{"formula": "Rh1 Si2", "sg": "C2/m", "case": "Pd_{Rh} (site 2 of 2), 1 out of 12", "xc": "PET-OMat-S (machine-learned potential)", "substitution energy [eV]": 0.7}
{"formula": "Cl6 Fr2 Na1 Tl1", "sg": "Fm-3m", "case": "Hg_{Na}, 1 out of 4", "xc": "rev-vdW-DF2", "remark": "doubtful: it includes the strain energy of another functional's geometry", "substitution energy [eV]": 2.9}
{"formula": "double perovskite Ca2CoTeO6", "case": "In_{Ca}, 1 out of 8", "xc": "r²SCAN", "substitution energy [eV]": 5.0}
{"formula": "Al2 Ni1 Ru2 Ti1", "sg": "P4mm", "case": "Cd_{Al} (next to 5 Al, 4 Ni, 4 Ru and 1 Ti), 1 out of 8", "xc": "PET-MAD-S 1.6 (machine-learned potential)", "substitution energy [eV]": 2.2}
{"formula": "wurtz-stannite Cu2CdSiS4", "case": "Sb_{Si}, 1 out of 4", "xc": "r²SCAN", "substitution energy [eV]": 2.7}
{"formula": "Pd7CuAs2", "sg": "I4/mmm", "case": "Ge substituting for As, 1 in 6", "xc": "r²SCAN", "substitution energy [eV]": -0.3}
{"formula": "Be1 Cd3 S4", "sg": "P-43m", "case": "Sb_{S}, 1 out of 16", "xc": "GGA-PBEsol", "substitution energy [eV]": 3.0}
{"formula": "delta-Al3Ni2", "sg": "P-3m1", "case": "Ga substituting for Ni, 1 in 12", "xc": "HSE", "remark": "doubtful: it includes the strain energy of another functional's geometry", "substitution energy [eV]": 1.4}
{"formula": "Ni2 O4 Si1", "sg": "Fd-3m", "case": "Li_{Ni}, 1 out of 8", "xc": "r2SCAN+rVV10", "substitution energy [eV]": -1.2}
{"formula": "Sb4Te3", "sg": "C2/m", "case": "Mn substituting for Sb (site 4 of 4), 1 in 24", "xc": "rVV10", "substitution energy [eV]": 0.4}
{"formula": "C2 Hf3 N5 Nb4", "sg": "P1", "case": "O_{N} (site 3 of 5), 1 out of 10", "xc": "HSE", "substitution energy [eV]": -1.6}
{"formula": "Nb2Tl5S4Cl9", "sg": "Immm", "case": "Hg substituting for Tl (6-fold site), 1 in 10", "xc": "HSE", "remark": "doubtful: it includes the strain energy of another functional's geometry", "substitution energy [eV]": 2.1}
{"formula": "B1 Ca1 Cu1 Ni3", "sg": "P6/mmm", "case": "Au_{Cu}, 1 out of 6", "xc": "PET-OMat-S (machine-learned potential)", "substitution energy [eV]": -0.5}
{"formula": "Ca6TaO8", "sg": "I4/mmm", "case": "N substituting for O (6-fold site), 1 in 16", "xc": "HSE", "substitution energy [eV]": 2.4}
{"formula": "Ir1 Rh3", "sg": "I4/mmm", "case": "Ru_{Rh} (site 1 of 2), 1 out of 24", "xc": "r2SCAN+rVV10", "substitution energy [eV]": 0.1}
{"formula": "Cu2 Hf1 Se2 Te1", "sg": "P-1", "case": "P_{Se} (next to 3 Cu and 1 Hf), 1 out of 8", "xc": "PET-OMat-S (machine-learned potential)", "substitution energy [eV]": 1.4}